formula  space group  theory  bulk modulus B_0 [GPa]
Li2AuSn  F-43m, No. 216  PET-OMAD-S (machine-learned potential)  63
HfSiC2  P3m1, No. 156  SevenNet-0 (machine-learned potential)  196
Nb2ZrCN2  P3m1, No. 156  PET-OMat-S (machine-learned potential)  261
Ti2RuAl  P4/mmm, No. 123  r²SCAN  163